Crystal	Space group	Functional	Result
NaDy(SO4)2·H2O	P3121	DFT (r2SCAN)	nearest neighbours (H–O) 0.96 Å; nearest neighbours (S–O) 1.47 Å; nearest neighbours (Dy–O) 2.36 Å; nearest neighbours (Na–O) 2.36 Å
Rb₂Sn₂(NH₃)	P2₁/c	r2SCAN+rVV10	nearest neighbours (N–H) 1.02 Å; nearest neighbours (Sn–Sn) 2.91 Å; nearest neighbours (Rb–N) 3.01 Å
C₁₆H₂₂ORu	P1̄	r2SCAN+rVV10	nearest neighbours (H–C) 1.08 Å; nearest neighbours (C–O) 1.15 Å; nearest neighbours (C–C) 1.40 Å; nearest neighbours (Ru–C) 1.88 Å
Rb₃Np₂O₅F₂	Cmmm	r2SCAN+U	nearest neighbours (Np–O) 2.10 Å; nearest neighbours (Np–F) 2.35 Å; nearest neighbours (Rb–F) 2.79 Å; nearest neighbours (Rb–O) 3.03 Å
CuMg₆ZnO₈	P4/mmm	DFT (r2SCAN)	nearest neighbours (Cu–O) 2.08 Å; nearest neighbours (Mg–O) 2.08 Å; nearest neighbours (Zn–O) 2.11 Å
C₈H₁₆HgN₆S₂	C2/c	r2SCAN+rVV10	nearest neighbours (N–H) 1.02 Å; nearest neighbours (C–H) 1.09 Å; nearest neighbours (C–N) 1.16 Å; nearest neighbours (C–S) 1.72 Å; nearest neighbours (Hg–C) 2.06 Å
boron sulfide	Cc	DFT (r2SCAN)	nearest neighbours (B–S) 1.85 Å
MgInRhO₄	P4₁22	DFT (r2SCAN)	nearest neighbours (In–O) 2.05 Å; nearest neighbours (Rh–O) 2.05 Å; nearest neighbours (Mg–O) 2.07 Å
C₁₃H₁₃Cl₃CuN₄O₂	P1̄	r2SCAN+rVV10	nearest neighbours (H–Cl) 2.10 Å
Rb₂K₂PuO₆	C2/m	DFT (r2SCAN)	nearest neighbours (Pu–O) 1.97 Å; nearest neighbours (K–O) 2.65 Å; nearest neighbours (Rb–O) 2.81 Å
Gd2Ag2TeSe3	Cm	r2SCAN+rVV10	nearest neighbours (Ag–Se) 2.75 Å; nearest neighbours (Ag–Te) 2.79 Å; nearest neighbours (Gd–Se) 2.85 Å
MnTaTe₄	P3̄m1	r2SCAN+rVV10	nearest neighbours (Mn–Te) 2.69 Å; nearest neighbours (Ta–Te) 2.80 Å
KNaTeF6	P312	DFT (r2SCAN)	nearest neighbours (Te–F) 2.08 Å; nearest neighbours (Na–F) 2.30 Å; nearest neighbours (K–F) 2.68 Å
ordered MoAs₁.₅P₀.₅	Cm	DFT (r2SCAN)	nearest neighbours (As–P) 2.36 Å; nearest neighbours (Mo–P) 2.49 Å; nearest neighbours (Mo–As) 2.57 Å
Pd₄Cu₄Zn	I4/mmm	DFT (r2SCAN)	nearest neighbours (Pd–Zn) 2.51 Å; nearest neighbours (Cu–Cu) 2.58 Å
Cs₃(B₁₂H₁₂)At	R3̄m	DFT (r2SCAN)	nearest neighbours (B–H) 1.20 Å; nearest neighbours (Cs–H) 3.21 Å; nearest neighbours (Cs–At) 3.72 Å